DFT results

Formula; Space group; Case; Method; Volume [Å³ per atom]
rhombohedral Ir3La; R-3m; spin-unpolarized; DFT-PBE; 19